Computed values

Within r²SCAN, quasi-harmonic to first order, ThRh5As2 (space group Immm) is found to have a mean linear thermal expansion at 300 K by r2SCAN of 10.2 10⁻⁶/K, a mean linear thermal expansion from 300 to 1000 K by r2SCAN of 10.7 10⁻⁶/K, a mean Grüneisen parameter at 300 K by r2SCAN of 2.45 and a thermal pressure coefficient at 300 K by r2SCAN of 5.84 MPa/K.
Within r²SCAN, quasi-harmonic to first order, Al6MoO12 (space group R-3) is found to have a mean linear thermal expansion at 300 K by r2SCAN of 7.5 10⁻⁶/K, a mean linear thermal expansion from 300 to 1000 K by r2SCAN of 9.4 10⁻⁶/K, a mean Grüneisen parameter at 300 K by r2SCAN of 1.68 and a thermal pressure coefficient at 300 K by r2SCAN of 5.24 MPa/K.
As measured, NiAl (Pm-3m) has a linear thermal expansion coefficient of 15.1 10⁻⁶/K (B2 (CsCl type)). Within r²SCAN, quasi-harmonic to first order, B2 nickel monoaluminide is found to have a mean linear thermal expansion at 300 K by r2SCAN of 11.4 10⁻⁶/K, a mean linear thermal expansion from 300 to 1000 K by r2SCAN of 12.4 10⁻⁶/K, a mean Grüneisen parameter at 300 K by r2SCAN of 1.86 and a thermal pressure coefficient at 300 K by r2SCAN of 5.87 MPa/K.
Experimentally, BaTi4O9 (Pmmn) has a linear thermal expansion coefficient of 8.7 10⁻⁶/K (300 to 1000 K). Within r²SCAN, quasi-harmonic to first order, barium tetratitanate (space group Pmmn) is found to have a mean linear thermal expansion at 300 K by r2SCAN of 8.0 10⁻⁶/K, a mean linear thermal expansion from 300 to 1000 K by r2SCAN of 9.3 10⁻⁶/K, a mean Grüneisen parameter at 300 K by r2SCAN of 1.43 and a thermal pressure coefficient at 300 K by r2SCAN of 3.59 MPa/K.